Within r2SCAN, Ga solute atom in the Σ9 (221)/[1-10] symmetric tilt GB of face-centred cubic Ag (one segregated atom for every 0.76 nm² of boundary) (remark: this method missed its lab check) is found to have an E_seg at the most favorable segregation site, relative to a substitutional site in bulk Ag (negative if bound) of -0.20 eV.